DFT results

According to one-shot HSE06 on r²SCAN+rVV10 orbitals and geometries, a free-standing (101) slab of polar orthorhombic (Pca21) Hf0.5Zr0.5O2 with 8 cation layers (polar axis c, Hf and Zr in alternate planes, with 1 H2O taken up on each face per 37 Å² cell) (remark: not checked against measurements; it may have no barrier to the lower form; sensitive to the arrangement of H; only metastable; the k-mesh can miss a band edge) has a χ (bulk CBM, P⁺ surface) of 1.01 eV and a bulk-based EA of the negatively polarized surface of 2.91 eV.

At the one-shot HSE06 on r²SCAN+rVV10 orbitals and geometries level, a vacuum-separated HfO2 (110) slab containing 8 cation layers and constructed from the monoclinic structure (space group P21/c) (with 5 H2O taken up on each face per 38 Å² cell) (remark: not checked against measurements; some molecules are loosely bound and turn easily; sensitive to the arrangement of H; the k-mesh can miss a band edge) shows a mean electron affinity χ of the two faces, referenced to the bulk conduction band minimum of 1.67 eV.

According to r²SCAN+rVV10, a free-standing (110) slab of polar orthorhombic (Pca21) ZrO2 with 8 cation layers (polar axis c, with 4 H2O taken up on each face per 37 Å² cell) (remark: not checked against measurements; some molecules are loosely bound and turn easily; sensitive to the arrangement of H; the k-mesh can miss a band edge) has a mean electron affinity χ of the two faces, referenced to the bulk conduction band minimum of 2.42 eV.

At the one-shot HSE06 on r²SCAN+rVV10 orbitals and geometries level, a free-standing rutile (P42/mnm) TiO2(100) slab with 6 cation layers (2×2 cell, with 3 × (O replaced by NH) on each face per 54 Å² cell) (remark: not checked against measurements; sensitive to the arrangement of H; one-shot gaps come out too wide in this compound; the k-mesh can miss a band edge) shows a bulk-based electron affinity of the surface with the higher vacuum level of 3.11 eV and an electron affinity E_vac − EC (bulk EC, lower of the two faces' vacuum levels) of 3.08 eV.